Compound  System  Method  Remark  Result
HI adsorbed on the Rh(111) surface precovered with 11.9 × 10^14 F atoms/cm²  1.01 nm² cell  rev-vdW-DF2  this method missed its lab check on clean surfaces; an adsorbed state may be short-lived  E_ads (negative if bound) -0.56 eV; weakening of adsorption relative to the clean surface (positive if weaker) 0.20 eV
atomic I adsorbed on Ru(0001) precovered with 0.6 cymene per nm²  1.59 nm² cell, cymene: p-cymene  optB88-vdW//rev-vdW-DF2  the same calculation in rev-vdW-DF2 missed its lab check on clean surfaces  E_ads (negative if bound) -3.51 eV
CO adsorbed on the Mo(110) surface precovered with 6.2 × 10^14 I atoms/cm²  1.12 nm² cell  optB88-vdW//rev-vdW-DF2  the same calculation in rev-vdW-DF2 missed its lab check on clean surfaces  E_ads (negative if bound) -1.71 eV; weakening of adsorption relative to the clean surface (positive if weaker) 0.20 eV
TaF5 adsorbed on the N(CH3)2-precovered Si-terminated TaSi2(10-12) surface (3.9 N(CH3)2/nm²)  1.53 nm² cell  rev-vdW-DF2  this method missed its lab check on clean surfaces  E_ads (negative if bound) -0.33 eV